Calculated properties

Formula  Space group  Case  Functional  Remark  Surface energy [J/m2]
monoclinic Al13Co4  No. 12  (3 1 0) surface plane, without spin polarization  DFT (r2SCAN)  -  1.48
Cs3KNa2Y2O2F10  No. 15  (1 1 1) surface plane  r2SCAN+rVV10  -  0.50
Cr-Pd compound CrPd  No. 63  (0 1 0) surface plane  DFT (r2SCAN)  -  1.57
Ti-Ir-Zn compound TiIr2Zn  No. 225  (1 1 0) surface plane  DFT (r2SCAN)  -  2.48
lanthanum magnesium carbide La2MgC4  No. 127  (2 1 0) surface plane  DFT (r2SCAN)  -  1.08
zinc gallium nitride Zn3Ga4N6  No. 58  (0 1 1) surface plane  DFT (r2SCAN)  -  1.43
yttrium ruthenium beryllium boride YRuBeB  No. 33  (1 1 0) surface plane  DFT (r2SCAN)  -  1.90
Tl3AsTe3  P213  (211) surface  r2SCAN+rVV10  -  0.35
MgAg2GeTe4  No. 82  (0 0 1) surface plane  r2SCAN+rVV10  may be polar  0.48
barium oxide BaO3  No. 41  (1 0 0) surface plane  DFT (r2SCAN)  -  0.44
magnesium vanadium oxide Mg4VO5  No. 166  (01-12) surface plane  r2SCAN+U  may be polar  2.63
GaSiPN4  No. 146  (11-20) surface plane  DFT (r2SCAN)  may be polar  2.27
calcium tantalum nitride CaTaN2  No. 166  (10-14) surface plane  DFT (r2SCAN)  -  0.98
radium tin oxide Ra3SnO  No. 221  (1 1 0) surface plane  r2SCAN+rVV10  -  0.54
Cd2YBaLi3Sb4  No. 156  (0001) surface plane  DFT (r2SCAN)  may be polar  0.47
WRe  P4/nmm  (101) surface  DFT (r2SCAN)  -  3.65
Cs-Hg-Cd-Sn compound Cs4HgCdSn2  No. 84  (0 0 1) surface plane  r2SCAN+rVV10  -  0.20
In2Zn4As3I5  No. 38  (1 4 4) surface plane  r2SCAN+rVV10  -  0.44
lanthanum silver titanium oxide LaAgTi2O6  No. 7  (0 1 0) surface plane  DFT (r2SCAN)  -  1.86
Al3Mg6Bi2SbTe6  No. 157  (2-1-14) surface plane  r2SCAN+rVV10  -  0.51
vanadium rhenium sulfide VReS4  No. 62  (0 0 1) surface plane  r2SCAN+rVV10  -  0.18
Rh-Ga compound RhGa8  No. 140  (1 0 1) surface plane  DFT (r2SCAN)  -  0.77
SiB2C4SOClF27  P1  (111) surface  r2SCAN+D4  -  0.07
InTl3Sb2Te2Se4  No. 10  (1 0 2) surface plane  DFT (r2SCAN)  -  0.18